DFT results

Calculations on a (111) slab of double perovskite La$_2$NiOsO$_6$ with DFT (r2SCAN) yield an ionization energy of 4.35 eV.
With DFT (r2SCAN), we obtain for a (100) slab of silicon monoselenide (No. 14) an ionization energy of 4.87 eV.
With r2SCAN+rVV10, we obtain for the (10-10) surface of wurtzite MgSe (P63mc) an ionization energy of 6.43 eV.
With DFT (r2SCAN), we obtain for the (001) surface of TlGaCl4 (Pnma) an ionization energy of 8.02 eV.
Calculations on a (21-34) slab of yttrium scandium oxide Y$_3$ScO$_6$ (No. 148) with DFT (r2SCAN) yield an ionization energy of 4.80 eV.
With DFT (r2SCAN), we obtain for the (0001) surface of In6TeO12 (R-3) an ionization energy of 7.16 eV.
Calculations on the (010) surface of Mg2AlSbN4 (Pmn21) with DFT (r2SCAN) yield an ionization energy of 4.92 eV.
Calculations on a (110) slab of chalcopyrite silver indium telluride with r2SCAN+rVV10 yield an ionization energy of 5.38 eV.
Calculations on a (010) slab of K$_3$SiTe$_3$ (No. 12) with r2SCAN+rVV10 yield an ionization energy of 3.35 eV.
Calculations on a (11-2) slab of HgCrTeO$_6$ (No. 15) with DFT (r2SCAN) yield an ionization energy of 6.54 eV.
With r2SCAN+rVV10, we obtain for a (0001) slab of calcium oxide (No. 194) an ionization energy of 4.58 eV.
With DFT (r2SCAN), we obtain for a (101) slab of TeSO$_5$ (No. 2) an ionization energy of 8.12 eV.
Calculations on a (010) slab of gallium aluminum nitride Ga$_2$AlN$_3$ (No. 44) with DFT (r2SCAN) yield an ionization energy of 6.04 eV.
With r2SCAN+rVV10, we obtain for a (110) slab of Sr$_4$Al$_6$O$_{12}$Se (No. 217) an ionization energy of 3.79 eV.
With DFT (r2SCAN), we obtain for a (001) slab of Dy$_2$Te$_4$O$_{11}$ (No. 15) (remark: 4f levels left out) an ionization energy of 5.71 eV.
Calculations on the (112) surface of Al2SbP (P-4m2) with DFT (r2SCAN) yield an ionization energy of 5.30 eV.
Calculations on a (10-11) slab of calcium magnesium arsenide CaMg$_2$As$_2$ (No. 164) with r2SCAN+rVV10 yield an ionization energy of 4.00 eV.
With DFT (r2SCAN), we obtain for the (100) surface of K3Y(BO3)2 (Pnnm) an ionization energy of 3.61 eV.
With DFT (r2SCAN), we obtain for the (100) surface of RaMo3O10 (P21/c) an ionization energy of 7.49 eV.
With DFT (r2SCAN), we obtain for a (10-12) slab of MnAs$_2$O$_6$ (No. 162) an ionization energy of 5.71 eV.
With DFT (r2SCAN), we obtain for a (11-20) slab of ordered Mg$_{0.5}$Cd$_{0.5}$Se$_{0.5}$S$_{0.5}$ (No. 156) an ionization energy of 6.11 eV.
Calculations on a (10-10) slab of Ra$_3$Sr$_3$Sb$_2$N$_2$ (No. 194) with r2SCAN+rVV10 yield an ionization energy of 2.96 eV.
Calculations on a (0001) slab of LaZnPO (No. 166) with DFT (r2SCAN) yield an ionization energy of 4.88 eV.
With r2SCAN+rVV10, we obtain for a (130) slab of barium calcium zinc phosphide BaCaZnP$_2$ (No. 36) an ionization energy of 3.05 eV.
With DFT (r2SCAN), we obtain for the (010) surface of InAlTe3 (Cc) an ionization energy of 5.23 eV.
Calculations on a (110) slab of silver cadmium aluminum telluride AgCdAlTe$_3$ (No. 122) with DFT (r2SCAN) yield an ionization energy of 5.59 eV.
Calculations on a (10-1) slab of intermetallic K$_2$SnBi (No. 11) with DFT (r2SCAN) yield an ionization energy of 1.68 eV.
With r2SCAN+rVV10, we obtain for the (110) surface of CdSiBi2 (I-42d) an ionization energy of 4.40 eV.